First-principles data

| crystal | case | theory | remark | decadic logarithm of the uptake rate ratio r(W(110))/r(SiO2) at 150 °C | decadic logarithm of the uptake rate ratio r(W(110))/r(SiO2) at 250 °C | decadic logarithm of the uptake rate ratio r(W(110))/r(SiO2) at 350 °C |
|---|---|---|---|---|---|---|
| clean W(110) vs. amorphous SiO2 with 4.1 OH/nm² | initial uptake of (cyclopentadienyl)trimethoxohafnium after the inhibitor aniline (100 Pa; a layer with a one-molecule gap in each cell wherever it stays), precursor pressure at the surface 10 Pa | transition-state theory on rev-vdW-DF2//r²SCAN+rVV10 (no better than guessing on published processes) | this method missed its lab check on sticking probabilities; first steps on ideal surfaces, not a film's selectivity; one patch of a glass that a learned potential made; the slab has a lower form; this approach missed its lab check on selectivity; uptake on W(110) may be too high | 0.0 | 0.3 | 1.6 |